First-principles data

| formula | symmetry | method | remark | formation energy referenced to the Cmc21 phases of As2OS2 and Sb2OS2 [meV per atom] |
|---|---|---|---|---|
| SbAsOS2 | Cmc2_1, #36 | HSE06+D3(BJ) | doubtful: it includes the strain energy of another functional's geometry | 8.795 |